Computed values

HCl adsorbed on amorphous Al2O3 with 7.2 F per nm², coverage 0.90 per nm², intact by rev-vdW-DF2//r2SCAN+rVV10 (remark: not checked against measurements; one small patch, and a learned potential made the glass; the surface is metastable, as it has a lower form; a bond of the surface opens) => adsorption energy (negative if bound) -0.62 eV
a-Si3N4 with an areal density of 4.3 per nm² for NH2 and 4.3 per nm² for NH, reaction N-H* + Hf(NMe2)4 → N-Hf(NMe2)3* + HNMe2 (Hf(NMe2)4 = tetrakis(dimethylamido)hafnium) at a full inhibitor layer of butyltrihydroxysilane (bound by Si(nBu)(OH)3 + NH2* → SiC4H11O3* + NH3; 3.4 per nm²), less one molecule per cell,, 1.16 nm² of surface per supercell by r2SCAN+rVV10 (remark: an unconfirmed saddle; one patch of a glass that a learned potential made; the reference layer relaxed to a lower form; the slab has a lower form) => Bader charge of the reacting H atom at the transition state 0.44 e, Bader charge of the reacting Hf atom at the transition state 2.47 e
In2O3 with an amorphous structure, O atom (bonded to 3 In at 2.08 to 2.22 Å), quenched sample no. 3, free of defects by r2SCAN with semicore states (remark: such values missed their lab check; a learned potential made the glass) => quadrupole coupling C_Q of ¹⁷O 5.41 MHz
hafnium lead carbide Hf2PbC (P6_3/mmc, No. 194) by HSE06 hybrid DFT (remark: not checked against measurements) => Fermi surface area summed over both spins 23.1 Å⁻², mean Fermi velocity 8.66 ×10⁵ m/s, density of states at the Fermi level 0.327 states/(eV atom)
gas-phase reaction SnH3Cl → SnH2 + HCl by PBE0-D3(BJ) (remark: not checked against measurements) => reaction enthalpy at 298 K 166.2 kJ/mol, reaction entropy at 298 K and 1 bar 140 J/(mol K)
Cl substituting for Co at the B20 CoSi(001)/Ti-terminated TiN(111) coincidence interface, one impurity atom per 1.15 nm², near-coincidence match of 6:15 surface cells, in-plane rotation 0°, misfit accommodated by straining TiN 1.5% and -2.4% by RPBE (remark: not checked against measurements; an idealized interface, with no sites tried inside the TiN; the interface was relaxed in a higher electronic state; the solute relaxes over 1 Å off that site) => segregation energy from a substitutional site in bulk CoSi (negative if bound) (most stable site) -3.61 eV
cubic BN, B_i center, charge +2, spin 1/2, about C3v symmetry, nucleus: N with 4 B at 1.54 to 1.58 Å, 3.54 Å from the atom with the most spin, mean of 3 alike by PBEsol on HSE06 geometries (remark: this charge is never the stable one) => isotropic ¹⁴N hyperfine coupling a 6.74 MHz, axial ¹⁴N hyperfine coupling b (A∥ = a + 2b) 0.24 MHz, quadrupole coupling eQVzz/h of ¹⁴N 0.18 MHz, net spin on the atom (in its Voronoi cell) 0.005 electrons
the reaction CHCCCH* → 2 CHC* on Si-terminated IrSi(011) (axes b < a < c) by rev-vdW-DF2 (remark: this method missed its lab check; the barrier may be too low, as DFT didn't follow the whole path) => activation barrier from the adsorbed reactant 1.79 eV, energy of the transition state relative to the gas-phase reactant -1.27 eV
gaseous RhO(OH), name: hydroxooxorhodium by binary-encounter-Bethe (BEB) theory on Hartree-Fock orbitals with an ωB97M-V threshold (remark: not checked against measurements; Hartree-Fock's electronic state may differ from DFT's) => total electron-impact ionization cross section at 10 eV 0.0208 Å², total electron-impact ionization cross section at 12 eV 0.135 Å², total electron-impact ionization cross section at 15 eV 0.752 Å², total electron-impact ionization cross section at 20 eV 2.24 Å², total electron-impact ionization cross section at 30 eV 4.61 Å², total electron-impact ionization cross section at 50 eV 6.83 Å²
Cs dissolved interstitially in amorphous silicon nitride SiN:H with 20% H, Fermi level in the centre of the gap by r2SCAN meta-GGA (remark: not checked against measurements; the glass is a bond-switching model; the guest binds to a flaw of the glass in some cells) => most stable charge state 1 e
adsorbed layer of AlF on Al-terminated Al3Ta(110), slab area 1.4 × 10⁻¹⁴ cm² per cell by rev-vdW-DF2 (remark: at best metastable in rev-vdW-DF2; lies above a mixture of thinner and denser layers in rev-vdW-DF2) => work function (6.5 per nm²) 4.58 eV
methylated amorphous SiO2 with 2.8 × 10¹⁴ Si-CH3/cm² and 1.4 × 10¹⁴ OH/cm² (SiOCH model), reaction RuCpEt(CO)2 → Ru(C5H5)Et(CO)* + CO (RuCpEt(CO)2 = dicarbonyl(cyclopentadienyl)(ethyl)ruthenium) at a full inhibitor layer of bis(dimethylamino)dimethylsilane (bound by SiMe2(NMe2)2 + H* → SiC4H12N* + C2H7N; 0.7 per nm²), 1.45 nm² of surface per supercell by HSE06-D3(BJ)//r2SCAN+rVV10 (remark: not checked against measurements; from a constrained structure, not a true saddle; one patch of a glass that a learned potential made; the slab may have a lower form) => transition-state energy (relative to the separated reactants) 2.25 eV, activation barrier (from the adsorbed state) 2.98 eV, shift of the transition-state energy by the inhibitor (inhibited less uninhibited surface, each at its best site) 0.85 eV
the reaction SiCl3OH* → SiCl3* + OH* on Mo3Si(110) by non-spin-polarized r2SCAN+rVV10//rev-vdW-DF2 in VASP (remark: the same calculation in rev-vdW-DF2 missed its lab check; these minima needn't be the lowest) => forward barrier from the local minimum just before the transition state 0.157 eV, reverse barrier from the local minimum just after the transition state 0.065 eV
gaseous bis(cyclopentadienyl)ruthenium (RuCp2), Ru atom (bonded to 10 C), isolated gas-phase molecule by PBEsol ΔSCF on r2SCAN+rVV10 geometries (remark: its lab check passed, but lacked some of these elements; its calibration, in a metal, may not carry over; less sure for a transition metal in a compound) => core-level Ru 3d5/2 binding energy (from the vacuum level, calibrated to one measured line) 285.72 eV
stepped Cl-covered Si(001)-(2×1) with SB steps of the rebonded type, reaction Si2H6(g) + Cl* → SiH3* + SiH3Cl(g) (exchange with a surface group; the two bonds swap partners) at a surface Si atom that is rebonded to a step, slab model with a 4.73 nm² lateral cell by RPBE//r2SCAN+rVV10 (remark: not checked against measurements) => adsorption energy before reaction (negative if bound) 0.28 eV
the gas-phase reaction AlMe3(py) → AlMe3 + pyridine, py: pyridine by a collision-limit estimate on ωB97M-V//PBE0-D3(BJ) (remark: not checked against measurements) => log10 of an upper bound on the high-pressure rate constant in s⁻¹ (200 °C) 6.6, log10 of an upper bound on the high-pressure rate constant in s⁻¹ (300 °C) 8.6, log10 of an upper bound on the high-pressure rate constant in s⁻¹ (400 °C) 10.0
W (Im-3m, No. 229), Re substituting for W at the unstable stacking fault for 1/2[11-1] slip on (112) by r2SCAN meta-GGA (remark: not checked against measurements) => segregation energy (on the site nearest the fault plane, negative if bound) -0.339 eV
outward diffusion of O at the Nb(110) surface, 1.6 O atoms/nm², from its most stable site up to 2.15 Å deep to that on the surface by RPBE on rescaled rev-vdW-DF2 geometries => overall barrier (without zero-point energy) 0.20 eV
hydrogen interstitial close to the amorphous Al2O3/amorphous InGaZnO4 interface, 4.7 Å inside a-InGaZnO4 from interface 1, coordinated by 1 O (q = +1) or by 1 In and 1 Zn (q = -1), E_F = E_V of a-InGaZnO4, H2 molecule reference by HISS (remark: one site in one model; its depth differs with its charge; not checked against measurements) => formation energy (charge -1) 4.03 eV
amorphous In-Ga-Zn oxide (In:Ga:Zn = 4:1:1), O atom (bonded to 2 Ga and 1 Zn; to 1 In, 2 Ga and 1 Zn without the defect; 3.73 Å from the defect) at an O vacancy (charge 0; the missing O was bonded to 2 In and 1 Ga; nearest metals In at 1.6 Å, In at 1.8 Å, Ga at 2.8 Å, In at 3.2 Å and In at 3.9 Å) by r2SCAN meta-GGA (remark: such values missed their lab check; a learned potential made the glass; includes a lasting rearrangement of the glass) => quadrupole coupling C_Q of ¹⁷O 4.68 MHz, field-gradient asymmetry η 0.45
Rh(111) bearing 4.0 terrace F per nm², etch step *RhF2 + *F → RhF3(g) (the Rh is an adatom, and takes F from the terrace), periodic surface cell, 0.99 nm² in area by transition-state theory on rev-vdW-DF2//r2SCAN+rVV10 (remark: not checked against measurements; its electronic state is in doubt; r2SCAN+rVV10's magnetism here may be an artefact; the products lie above the transition state) => log10 of the rate constant of crossing the barrier in s⁻¹ (25 °C) 6.3, log10 of the rate constant of crossing the barrier in s⁻¹ (250 °C) 9.2, log10 of the rate constant of crossing the barrier in s⁻¹ (600 °C) 10.7
gas-phase dissociative ionization e⁻ + Mo(O)MeCl → Mo(O)Me + Cl⁺ + 2 e⁻ by PBE0-D3(BJ)//ωB97X-D3(BJ) (remark: not checked against measurements) => thermochemical threshold energy at 0 K 17.60 eV
Cu (Fm-3m, No. 225), Nb substituting for Cu at the unstable stacking fault for 1/2[1-10] slip on (110) by r2SCAN meta-GGA => Bader charge of Nb (on the site nearest the fault plane) 1.15 e, distance from Nb to its nearest atom (on the site nearest the fault plane) 2.444 Å, Bader charge of Nb (far from the fault) 1.10 e, distance from Nb to its nearest atom (far from the fault) 2.586 Å, relaxation volume (far from the fault) 8.0 Å³
gas-phase reaction [Y(OtBu)3]2 → 2 Y(OtBu)3 by ωB97M-V//PBE0-D3(BJ) (remark: not checked against measurements) => dissociation enthalpy at 298 K 302.6 kJ/mol, Gibbs energy of reaction at 298 K and 1 bar 221 kJ/mol, Gibbs energy of reaction at 500 K and 1 bar 163 kJ/mol, Gibbs energy of reaction at 700 K and 1 bar 106 kJ/mol
ruthenium silicide RuSi (Pm-3m, No. 221), Si-rich by 0.2 at.% by r2SCAN + dilute-defect thermodynamics (remark: this method missed its lab check on diffusion in compounds; a lower path may exist) => effective activation energy at 300 °C of diffusion by the Ru interstitial, formation plus migration 9.40 eV, effective activation energy at 300 °C of diffusion by the Si interstitial, formation plus migration 6.12 eV
fluorinated rutile SnO2(110), with 9.3 F per nm², reaction SnCl3* + F* → Sn vacancy + SnFCl3(g) at a top Sn atom (originally bonded to 5 O and 1 F), 1.29 nm² cell by HSE06-D3(BJ)//r2SCAN+rVV10 (remark: not checked against measurements; a state may be metastable; sensitive to the slab's thickness) => desorption energy of the etch product 2.62 eV
amorphous mixed oxide of indium, gallium and zinc in the atomic proportions 2:1:2, O atom (neighbours Zn at 2.02 Å (which has 3 O), In at 2.19 Å (6 O), In at 2.22 Å (5 O), In at 2.24 Å (6 O); 3.19 Å from the defect) at interstitial H (charge -1; as H on metal; nearest metals Zn at 1.6 Å, Ga at 1.8 Å, In at 3.0 Å, Zn at 3.5 Å and In at 3.5 Å) by r2SCAN meta-GGA (remark: such values missed their lab check; a learned potential made the glass; usually not the lowest form at this charge; includes a lasting rearrangement of the glass) => quadrupole coupling C_Q of ¹⁷O 1.98 MHz, field-gradient asymmetry η 0.69
tungsten carbide WC (P-6m2, No. 187), unsupported 0.44-nm-thick nanosheet with (11-20) faces, made, 3 atomic layers thick, [0001] transport direction, T = 300 K by PBEsol + non-self-consistent spin-orbit coupling on rescaled r2SCAN geometries (remark: not checked against measurements; functionals differ widely on its moments) => ballistic conductance per width (Fermi level shifted by -0.2 eV) 5.78 G₀/nm, ballistic conductance per width (Fermi level shifted by -0.1 eV) 6.16 G₀/nm, ballistic conductance per width (Fermi level shifted by +0.1 eV) 5.95 G₀/nm, ballistic conductance per width (Fermi level shifted by +0.2 eV) 6.07 G₀/nm
one Ag atom on free-standing graphene with a single C vacancy, at 6% biaxial tension by rev-vdW-DF2 on r2SCAN+rVV10 geometries (remark: the same calculation in r2SCAN+rVV10 missed its lab check) => binding energy (at its deepest site, against the free atom, positive if bound) 3.01 eV, energy relative to the free atom (at the transition state for passing through) -1.81 eV, energy relative to an adatom on the pristine sheet (at its deepest site) -2.79 eV, energy relative to an adatom on the pristine sheet (at the transition state for passing through) -1.59 eV
one added water molecule (whole or as two hydroxyls) in amorphous Ga-Zn oxide (Ga:Zn = 1:2), at a site beside a void where it rests at charge 0 as two hydroxyls, with O bonded to Ga at 1.92 Å, Zn at 2.13 Å, Zn at 2.16 Å, and O bonded to Ga at 1.86 Å, Zn at 2.16 Å, Fermi level at the conduction band minimum, against water vapour by HSE06 hybrid DFT (remark: a learned potential made the glass; not checked against measurements, and a related check on crystals missed; without dispersion; one site in one model) => formation energy (charge 0) -0.80 eV
monoclinic ZrO2, Re_Zr center, spin magnetic moments of 1 and 2 μB in charge states +2 and +1, respectively by r2SCAN meta-GGA (remark: such barriers missed their lab check, and real ones can be far lower) => classical capture barrier from the configuration-coordinate curves (electron capture at charge +2) 0.90 eV, Marcus capture barrier (electron capture at charge +2) 0.95 eV
gaseous AlCl by PBE0-D3(BJ) => dipole moment 1.59 D, HOMO energy -7.03 eV, calculated HOMO-LUMO gap 5.34 eV, zero-point energy 2.8 kJ/mol, standard entropy at 298 K 228 J/(mol K), harmonic wavenumber of the strongest infrared band 469 cm-1